Simulation summary

| compound | case | method | remark | result |
|---|---|---|---|---|
| amorphous oxide of In and Ga in the atomic ratio 1:2 | Ga atom (bonded to 4 O; 3.11 Å from the defect) at interstitial H (charge +1; as a hydroxyl; nearest metals Ga at 2.4 Å, In at 2.6 Å, In at 2.7 Å, In at 2.9 Å and Ga at 3.1 Å) | r2SCAN | such values missed their lab check; a learned potential made the glass | ⁷¹Ga quadrupolar coupling constant C_Q -24.1 MHz; η_Q 0.63 |
| amorphous oxide of Ga and Zn in the atomic ratio 2:1 | Ga atom (bonded to 4 O at 1.82 to 1.99 Å), defect-free, melt-quenched sample 4 | HSE06 on r²SCAN geometries | such values missed their lab check; a learned potential made the glass | ⁷¹Ga quadrupolar coupling constant C_Q 26.5 MHz |
| amorphous oxide of In and Ga in the atomic ratio 1:5 | Ga atom (bonded to 5 O; 3.72 Å from the defect) at interstitial H (charge -1; as a hydroxyl; nearest metals Ga at 2.2 Å, Ga at 2.4 Å, In at 2.7 Å, In at 3.0 Å and Ga at 3.2 Å) | LAK on r²SCAN geometries | such values missed their lab check; a learned potential made the glass; metals trap two of the electrons, and in HSE06 such forms are almost never as stable as charge +1; includes a lasting rearrangement of the glass | ⁷¹Ga quadrupolar coupling constant C_Q 9.8 MHz |
| amorphous oxide of Ga and Zn in the atomic ratio 5:1 | Ga atom (bonded to 4 O; to 5 O without the defect; 3.89 Å from the defect) at an O vacancy (charge +2; the missing O was bonded to 2 Ga and 1 Zn; nearest metals Ga at 2.1 Å, Ga at 2.5 Å, Zn at 2.6 Å, Ga at 2.9 Å and Ga at 3.3 Å) | LAK on r²SCAN geometries | such values missed their lab check; a learned potential made the glass; includes a lasting rearrangement of the glass | ⁷¹Ga quadrupolar coupling constant C_Q -19.6 MHz |